We ran GGA-PBEsol on the (100) surface plane of BaMg₂AgSi in I4mm (9.1 Å thick) and found that its calculated bandgap is 0.00 eV. When As_Te (site 1 of 3) in ordered W₀.₅Mo₀.₅S₀.₅Te₁.₅ in Cm (1 out of 12) is calculated with r²SCAN (remark: doubtful: it includes the strain energy of another functional's geometry), the energy of substitution is 0.79 eV. When neutral V_Ge (6-fold site) in IrPtGe₂ in P2₁/m (32 atoms per supercell) is calculated with vdW-DF2, the density of states N(E) averaged over approximately E_F ± 0.4 eV is 0.340 states/eV per atom. When the (100) surface plane of Co₄Ni₅ in I4/mmm (14.7 Å thick) is calculated with DFT-LDA, the net magnetization is 1.09 μ_B/atom. When the (001) surface of CuPtBiS3 in P212121 (12.5 Å film) is calculated with GGA-PBEsol, the EA is 4.53 eV. We ran OFR2 on Ge2Sb3O10 in C2/m (remark: doubtful: the average over energy may be far from the value at the Fermi level itself, and can even change the other way) and found that its density of states N(E) averaged over approximately E_F ± 0.4 eV is 0.194 states/eV per atom. When the (110) surface plane of TaB₂ in I4₁/amd (11.2 Å thick) is calculated with r²SCAN, the surface energy per unit area is 1.76 J m-2. When neutral V_Ba in BaTeI in C2/m (30-atom cell, chemical potentials of the pure elements) is calculated with PET-MAD-S 1.6 (machine-learned potential), the formation energy is 5.68 eV. We ran HSEsol+SOC on the (11-20) surface of InAlPSb in R3m (4.2 Å film) and found that its calculated bandgap is 2.16 eV. When Ti₂CoGa₃ in P6₃/mmc is calculated with PET-OMat-S (machine-learned potential), the volume per atom is 14.6 Å^3/atom. When the (11-20) surface plane of ordered Sn₀.₅Ge₀.₅Se₀.₅Te₀.₅ in R3m (6.3 Å thick) is calculated with LAK (remark: doubtful: it includes the strain energy of another functional's geometry), the surface energy per unit area is 0.31 J m-2. When neutral potassium on the rubidium site (site 2 of 2) in Rb4KI5 in Immm (30-atom cell) is calculated with HSE, the calculated largest spacing between adjacent energy levels near the Fermi level is 4.785 eV and the calculated HOMO-LUMO gap is 4.785 eV. When ZrAu in P4/mmm is calculated with r²SCAN, the calculated bandgap is 0.00 eV. We ran HSE03+SOC on the (100) surface plane of BaMg₂Ge₂ in I4/mmm (9.2 Å thick) (remark: doubtful: it includes the strain energy of another functional's geometry) and found that its surface energy per unit area is 0.85 J m-2. We ran PET-OMAD-S (machine-learned potential) on neutral V_Mg (site 1 of 3) in SrMg₅Y₄ in P4/mmm (40-atom cell, chemical potentials of the pure elements) and found that its formation energy is 1.29 eV. We ran MACE-MPA-0 (machine-learned potential) on ScZr₂Au₆ in C2/m and found that its volume per atom is 19.2 Å^3/atom. When Nb_Hf (8-fold site) in Hf₅Ge₃ in P6₃/mcm (1 out of 20) is calculated with r²SCAN, the density of states N(E) averaged over approximately E_F ± 0.4 eV is 0.462 states/eV per atom. We ran r²SCAN on the (110) surface plane of Fr₂NaAlCl₆ in Fm-3m (14.6 Å thick) and found that its EA is 2.40 eV. When Ga_In in chalcopyrite AgInS₂ (1 out of 10) is calculated with GGA-PBEsol, the calculated largest spacing between adjacent energy levels near the Fermi level is 0.315 eV and the calculated HOMO-LUMO gap is 0.315 eV. Experimentally, undoped AgInS2 (chalcopyrite, I-42d) has a band gap of 1.9 eV. When Mg₃Ga in R-3m is calculated with PET-OMAD-S (machine-learned potential), the formation energy per atom is -0.08 eV atom⁻¹. We ran HISS on the (001) surface plane of TlCdBr₃ in Pnma (15.2 Å thick) and found that its calculated bandgap is 3.94 eV. We ran r²SCAN on Ba2IrGaN in P4/mmm and found that its formation energy per atom is -0.52 eV atom⁻¹. We ran MACE-MPA-0 (machine-learned potential) on Y2GeMoO8 in I-4 (remark: doubtful: the cell is unstable against strain in DFT) and found that its stiffness matrix element C11 is 241.7 GPa, its stiffness matrix element C12 is 137.6 GPa, its stiffness matrix element C13 is 91.00 GPa, its stiffness matrix element C33 is 214.4 GPa and its stiffness matrix element C44 is 37.70 GPa. When AgCuNiSn in Ama2 is calculated with WC, the density of states N(E) averaged over approximately E_F ± 0.2 eV is 0.403 states/eV per atom.